First-principles data

| Formula | Case | Theory | Remark | Adsorption energy (negative if bound) [eV] |
|---|---|---|---|---|
| (CH3)3CNH2 adsorbed on Mo(110) precovered with 1.1 PhMe per nm² | 1.75 nm² cell | rev-vdW-DF2 | this method missed its lab check on clean surfaces | -1.20 |
| Zr(NMe2)4 adsorbed on bare GaN(10-10) | coverage 0.55 per nm², intact | r2SCAN+rVV10 | not checked against measurements; partly dissociated, with a bond stretched by over 18% | -4.94 |